Calculated properties

| crystal | symmetry | system | method | remark | result |
|---|---|---|---|---|---|
| initially clean Ge(100)-p(2×2) (asymmetric dimers) with 6.3 Cl/nm² added | - | recoil ejection of Cl from the surface, outermost Cl atom with 1 Cl-Ge bond to the surface, recoil along the outward surface normal, 1.28 nm² cell, 0 K | r2SCAN molecular dynamics | this method missed its lab check on differences between elements' cohesive energies | recoil ejection threshold 3.92 eV; ratio of threshold recoil energy to frozen-atom removal energy 1.11 |
| a 4-atom Re cluster on bare θ-TaN(0001), ending in Ta | - | lowest form found, unreacted with the surface | r2SCAN+rVV10 | this method missed its lab check; the program warned about an electronic state; the slab's magnetism may be an artefact | cluster binding energy per atom vs. separated adatoms on the surface (positive = bound) 0.18 eV; binding energy of one atom to the rest of the adsorbed cluster, relative to an isolated adatom (positive if bound) 0.54 eV; formation energy per atom relative to the bulk metal 0.84 eV; E_bind per atom, free-atom reference (positive = stable) 7.12 eV; splitting energy into 2-atom + 2-atom adsorbed clusters 0.88 eV |
| tetragonal Ru₂Al₃ intermetallic | No. 139 | Cᵢ migration | r2SCAN+rVV10 on rescaled r2SCAN geometries | not checked against measurements | 3D migration energy barrier E_m without zero-point correction 1.98 eV; 3D diffusion barrier with r2SCAN zero-point correction 1.96 eV |
| baddeleyite-type HfO₂ | - | complex formed by a substitutional S impurity at the O site and a Hf monovacancy, most favourable atomic arrangement for each defect charge | DD-r2SCAN | not checked against measurements | minimum eigenvalue of the elastic dipole tensor P(q = -4), electron chemical potential at the VBM (positive for a defect that expands the host) 5.1 eV; intermediate principal value of the force dipole tensor (elastic dipole, positive for dilation of the crystal) in the -4 charge state, E_F at the valence band top 12.2 eV; P_max(q = -4, E_F = E_VBM), largest eigenvalue of the elastic dipole tensor (positive = expansion) 26.4 eV |
| indium phosphide InP | - | complex formed by a substitutional Cd impurity at the In site and a substitutional S impurity at the P site, charge 0, atom: S with 3 In at 2.60 Å and 1 Cd at 2.70 Å, part of the defect | DFT (r2SCAN) | - | QTAIM atomic charge of S in the ground state -0.88 e |
| Si–N bond cleavage by aqueous OH⁻ in the silicon nitride cluster model SiF₃-NHSi(NH₂)₃ | - | 3 extra explicit H2O, [etchant] = 1 M, associative pathway | LC-ωPBE-D3(BJ)/SMD//B3LYP-D4 | this method missed its lab check | G_rel of the reactant complex (RC) at 25 °C, with the infinitely separated reactants set to zero 22.2 kJ mol⁻¹; free energy of TS1 (Si–O formation with H transfer) relative to the isolated reactants at 25 °C 40.1 kJ mol⁻¹; free energy of intermediate 1 (adduct) at 25 °C with respect to the separated reactants -66.5 kJ mol⁻¹; TS2 free energy referenced to the free reactants (H-transfer step, T = 25 °C) -8.9 kJ mol⁻¹; ΔG(IM2) relative to isolated reactants (adduct, T = 25 °C) -14.9 kJ mol⁻¹; ΔG(separated reactants → adduct IM3) at 25 °C -29.3 kJ mol⁻¹ |
| the gas-phase oxidative addition Ru(cymene) + H2S → RuH(cymene)(SH) | - | cymene: p-cymene | ωB97X-D3(BJ) (ωB97X-V for some structures) | spin-contaminated | molar activation entropy from infinitely separated reactants along the singlet reaction path at 1 bar and 298 K -151.6 J/(mol K); ΔE_ZPE (singlet TS minus separated reactants) 4.3 kJ mol⁻¹ |
| cubic BAs | No. 216 | under [111] uniaxial compressive stress | DFT (r2SCAN) | - | effective elastic modulus of the slowest sound wave at a compressive strain of 22% 13.5 GPa |
| diamond cubic Si | Fd-3m | Sn on Si's site next to interstitial C, net spin 1 μB at charge +1 and 0 μB at charge 0 | hybrid DFT (HSE06) | - | (0/1+) CTL above the VBM 0.32 eV; (0/1+) CTL below the CBM 0.82 eV |
| amorphous InGaZnO4 (cooled at 270 K/ps) | - | O atom (of those within 4 Å) whose 1s level changes most at an O vacancy (charge 0) | r2SCAN with a full core hole | such values missed their lab check; a learned potential made the glass; some sites may ionize in a larger cell; some sites aren't minima in HSE06; some sites include a lasting rearrangement of the glass | mean O K-edge onset energy of the 3 sites coordinated by 2 In and 2 Zn (at a cross section of 0.25 Mb, 1 eV broadening, aligned to the experimental ZnO peak) 531.42 eV; O K-edge XAS onset energy averaged over the 4 sites coordinated by 3 In (at a cross section of 0.25 Mb, broadened by 1 eV, aligned to the experimental ZnO peak) 530.94 eV; mean O K-edge absorption onset over the 3 sites bonded to 1 In, 1 Ga and 1 Zn (cross-section threshold 0.25 Mb, 1 eV broadening, calibrated to the measured ZnO peak) 531.28 eV; center of gravity of the O K-edge absorption from 528 to 548 eV (mean of 32 sites, 1 eV broadening, energy scale calibrated to the measured ZnO peak) 538.48 eV; centre of gravity of the oxygen K-edge X-ray absorption from 528 to 548 eV, with 1 eV broadening and the energy scale set by the measured ZnO peak, smallest of 32 site values 537.90 eV; centroid energy E_c of the O K-edge X-ray absorption spectrum (integration window 528–548 eV, 1 eV broadening, measured ZnO peak as energy calibrant, largest value for 32 sites) 538.98 eV |
| α-Al2O3 | R-3c | Y on Al's site next to interstitial O, charge +2, spin 1, about C1 symmetry, nucleus: Y with 8 O at 2.07 to 2.96 Å, part of the defect, 4.21 Å from the atom with the most spin | PBEsol on HSE06 geometries | the isotropic part lacks core polarization | ⁸⁹Y Fermi contact coupling a_iso -3.07 MHz; Y-89 axial HFCC b (A∥ = a_iso + 2b) -1.54 MHz |
| Ta-site Pd in amorphous Ta₄N₅ | - | averaged over sites | PBEsol on r2SCAN geometries | not checked against measurements; a learned potential made the glass; some hops differ from the host atom's; only 1 site gave a value; sites were chosen for an easy hop of the host's atom | E_bind to an adjacent Ta vacancy (> 0 for attraction) -0.83 eV; E_a(vacancy hop) − E_a(Ta self-hop), from barrier difference minus vacancy binding 0.24 eV |
| gas-phase proton-transfer reaction Nb(CH₃)₃Cl₂ + CH₃OH → Nb(CH₃O)(CH₃)₃Cl + HCl | - | - | CCSD(T)//ωB97X-D3(BJ) | the same calculation in ωB97M-V missed its lab check on activation energies; its basis overbinds saddles with such heavy atoms, so the barrier is probably too low | singlet TS enthalpy relative to isolated reactants (T = 298 K) 15.9 kJ mol⁻¹ |
| a bilayer of α-In2Se3-type Al2Te3 (fourfold side down) sliding from AbBcA BaAcB to AbBcA CbBaC stacking | - | sites lettered from the bottom, anions in capitals | r2SCAN+rVV10 | not checked against measurements | size of the electrostatic potential jump across an isolated α-In₂Se₃-type Al₂Te₃ layer strained to this lattice 1.431 V |
| hexagonal La₂O₃ | - | complex formed by a substitutional Sr impurity at the La site and an O monovacancy, charge 0, spin 1/2, on the O site with 6 La at a mean 2.73 Å, about Cs symmetry, nucleus: La with 6 O at 2.30 to 2.71 Å, 4.12 Å from the atom with the most spin, mean of 2 alike | DD-PBE0 on HSE06 geometries | - | spin-up minus spin-down electron count in the atom's Voronoi cell 0.118 electrons |
| the reaction IrH(PF3)4* → IrH(PF3)3* + PF3* on Ir(111) precovered with 5.6 CO per nm² | - | 1.61 nm² cell | harmonic transition-state theory on r2SCAN+rVV10//rev-vdW-DF2 | the same calculation in rev-vdW-DF2 missed its lab check on clean surfaces' barriers; an adsorbed state may be short-lived; no saddle was found on the path | decadic logarithm of the forward rate coefficient in s⁻¹ at 200 °C 8.9; decadic logarithm of the forward rate coefficient in s⁻¹ at 300 °C 9.7; decadic logarithm of the forward rate coefficient in s⁻¹ at 400 °C 10.2 |
| initially bare GaAs(110), after adsorbing 3.0 F per nm² | - | reaction 1/2 F2(g) → F(surface), 1.35 nm² cell | rev-vdW-DF2//r2SCAN+rVV10 | r2SCAN+rVV10 missed its lab check on metals; a rebuilt layer, which a real surface needn't reach | average reaction energy from zero to this coverage -3.44 eV; incremental reaction energy, averaged from 1.5 per nm² up to this coverage -3.77 eV |
| normal-density amorphous SiO₂ generated by bond switching | - | reaction Si-O + H2 → Si-H + H-O of one molecule with one Si-O bond, for one representative 1.6 Å Si–O bond, attacked Si coordinated by 4 O, leaving O by 2 Si, Si–O–Si angle 147° | rev-vdW-DF2 on r2SCAN+rVV10 geometries | barely checked against measurements; the glass is a bond-switching model; probably about 0.2 eV too low, to judge by coupled cluster on molecules | transition state energy E_TS (referenced to the free gas and pristine glass) 2.83 eV; E_TS − E(lowest state of the molecule beside the bond) 2.96 eV |
| orthorhombic iridium silicide IrSi | No. 62 | substitutional Cd impurity at the Ir site, chemical potentials bounded by the elemental phases or spontaneous vacancy formation, competing compounds not considered | PBEsol on r2SCAN geometries | not checked against measurements | dissolution energy of Cd from bulk Cd (Ir-rich) 1.78 eV; dissolution energy of Cd from bulk Cd (Si-rich) 0.32 eV |
| adsorbate-free β-Si₃N₄(0001) | - | C atom (bonded to 3 C and Ru) of intact adsorbed Ru(EtCp)2, 0.67 nm⁻² coverage | HSE06 ΔSCF on r2SCAN+rVV10 geometries | its lab check passed, but had no case like this; the surface is metastable, as it has a lower form; partly dissociated, with a bond stretched by over 18%; less sure, as electrons probably drifted into a level that the hole pulls down | E_B(C 1s) (adsorbate-free surface E_vac = 0, calibrated to one experimental line) 291.12 eV |
| NbAl3 | I4/mmm | Sc on Al's site, the lowest of the inequivalent sites | optB86b-vdW on r2SCAN geometries | not checked against measurements | solution energy of Sc relative to bulk Sc and bulk Al 0.50 eV |
| zinc oxide ZnO | - | complex formed by a substitutional Li impurity at the Zn site and a substitutional S impurity at the O site, spin-1/2 center with charge 0, near-Cs symmetry | DD-PBE0 on HSE06 geometries | this charge is never the stable one | N↑ − N↓ summed over all Li atoms 0.03 electrons; N↑ − N↓ summed over all O atoms 0.33 electrons; N↑ − N↓ summed over all S atoms 0.59 electrons; N↑ − N↓ summed over all Zn atoms 0.05 electrons |
| a single Ag adatom at a B step (with a triangular microfacet) of Zn(0001) | - | - | transition-state theory on RPBE with r2SCAN+rVV10's prefactor | the same calculation in r2SCAN+rVV10 missed its lab check on barriers; the prefactor is assumed, and may be tenfold off; only a scale, as the barrier is under 3 kT | push-out rate per path for descending the step at 25 °C 4e+11 s⁻¹; push-out rate per path for descending the step at 100 °C 5.1e+11 s⁻¹; push-out rate per path for descending the step at 250 °C 6.6e+11 s⁻¹; push-out rate per path for descending the step at 400 °C 7.6e+11 s⁻¹ |
| cubic ordered Ga₀.₂₅Al₀.₇₅P | No. 215 | substitutional Ni impurity at the Al site, alloy with ordered site occupancies | DD-RSH-CAM | this method missed its lab check | maximum stable charge state, q_max 0.00 e; lowest value of q among the stable charge states -1 e |
| single indium atom on the (100) face of molybdenum | - | - | transition-state theory on RPBE with PBEsol's prefactor | the same calculation in r2SCAN+rVV10 missed its lab check on barriers | site-to-site jump frequency per path along the easiest direction at 25 °C 33 s⁻¹; site-to-site jump frequency per path along the easiest direction at 100 °C 5500 s⁻¹; site-to-site jump frequency per path along the easiest direction at 250 °C 1.9e+06 s⁻¹; site-to-site jump frequency per path along the easiest direction at 400 °C 4.7e+07 s⁻¹ |
| As_Ga defect near the Al₂O₃/In₀.₅Ga₀.₅As(001) interface with cation termination | - | 9.3 Å into the In0.5Ga0.5As from interface 2, the lower cation-terminated (001) face of In0.5Ga0.5As against Al2O3, at a site bonded to 4 As | hybrid DFT (HSE06) | one site in one model; this method missed its lab check | vertical transition level relative to the valence band maximum of In₀.₅Ga₀.₅As, q = +1 → 0 0.60 eV; E_relax after vertical transition (+1 → 0) 0.15 eV; vertical transition level relative to the valence band maximum of In₀.₅Ga₀.₅As, q = 0 → +1 0.30 eV; E_relax after vertical transition (0 → +1) 0.15 eV; offset ΔQ of the potential energy minima in the configuration coordinate diagram, +1/0 2.6 amu^½ Å |
| the first transition state in the aqueous cleavage of the Si-O bond of Si(CH3)(OH)2-OSiH3 (a cluster model of a low-k organosilicate) by H3PO4 | - | 1 further explicit water, etchant at 1 mol/L, associative path; at this point: Si-O forms and H transfer | ωB97M-V/SMD//B3LYP-D4 | - | Wiberg bond index of the Si–O bond to the leaving group 0.49; IAO partial charge of the central Si 1.81 e; leaving-oxygen IAO charge -0.85 e; Si-O Wiberg bond order (forming bond) 0.17 |
| cubic Nb₃Al intermetallic | No. 223 | freestanding 0.42-nm-diameter nanowire oriented along the [100] direction, modeled as a periodic AlNb₃ cell of 4 atoms | DFT (r2SCAN) | this method missed its lab check on elements' work functions; counted from a Fermi level inside its gap | work function 3.81 eV |
| unpassivated MgO(100) surface | - | reaction AlMe3 → AlMe2* + Me* (dissociative adsorption), 1.41 nm² supercell | r2SCAN+rVV10 | not checked against measurements | precursor-state adsorption energy before reaction (negative = bound) -2.03 eV; energy of reaction, from isolated reactants to product 0.07 eV |
| amorphous In-Zn-O with In:Zn = 1:1 | - | O atom (bonded to 3 In; 2.93 Å from the defect) at interstitial H (charge +1; as a hydroxyl; nearest metals Zn at 2.5 Å, In at 2.6 Å, In at 2.6 Å, In at 2.7 Å and In at 3.1 Å) | DFT (r2SCAN) | not checked against measurements; a learned potential made the glass; includes a lasting rearrangement of the glass; without the cell's charged background, about 0.2 eV higher per unit of positive charge; with the core hole its sign may differ | initial-state O 1s core-level binding energy shift relative to the O average in the defect-free film -0.19 eV; initial-state O 1s core-level binding energy shift relative to the same atom in the defect-free structure -0.20 eV |
| monoclinic Ga₂O₃ | - | substitutional W impurity at the Ga site, charge 0, spin 3/2, on the Ga site with 6 O at a mean 2.00 Å, about Cs symmetry, nucleus: W with 6 O at 2.07 to 2.14 Å, part of the defect and with the most spin | hybrid DFT (HSE06) | transition-metal guests' couplings missed their lab check; the orbital term is left out, and may be large; the isotropic part lacks core polarization; in a test radical the isotropic part was over 25% off the all-electron value | dipolar hyperfine constant T(¹⁸³W) (A∥ = A_iso + 2T) 0.83 MHz |
| aqueous [Au(C2H8N2)(OH)] | - | linear, singlet, ligand bound by 1 amine N; ligand, in any protonation state: ethylenediamine | ωB97M-V/SMD//B3LYP-D4 with no outer waters | - | ε_HOMO -9.392 eV; lowest unoccupied molecular orbital (LUMO) energy (state may be diffuse) 1.111 eV; solvation free energy (continuum model) -92.8 kJ mol⁻¹; total dipole μ_tot 11.53 D |